First-principles data

orthorhombic Fe$_{2}$S$_{2}$ClI (Pmm2, no. 25) by HSE06 -> magnetic moment 0.3 Bohr magnetons per atom
cubic GaNiPtRh (F$\bar{4}$3m, no. 216), +1.5% (110) biaxial strain by LDA -> magnetic moment 0.2 Bohr magnetons per atom
monoclinic MnSbS$_{2}$Br (C2/m, no. 12) by LDA -> magnetic moment 1.0 Bohr magnetons per atom
monoclinic MnLuLi$_{2}$Se$_{4}$ (P2/m, no. 10) by AM05 -> magnetic moment 0.5 Bohr magnetons per atom